Ge2Sb4STe7 [Pm], neutral Ge-on-Te antisite (site 6 of 7), 28-atom cell, from the pure elements by rVV10 (remark: doubtful: the cells may differ in a second way, such as a distortion that only some of them made, so their differences needn't come from the stated change) → ΔEf 1.3 eV
Sc4IrNiCu2 [R-3m], neutral Cu vacancy, 32-atom cell, from the pure elements by PET-OMAD-S (machine-learned potential) → ΔEf 0.7 eV
CoFe7 [R-3m], neutral iron monovacancy (VFe) (site 3 of 4), 32-atom cell, Co-rich by r²SCAN+rVV10 → ΔEf 1.9 eV
Sc10As3Se3 [P31m], neutral scandium monovacancy (VSc) (5-fold site), 48-atom cell, from the pure elements by SCAN+rVV10 (remark: doubtful: it includes the strain energy of another functional's geometry) → ΔEf 1.4 eV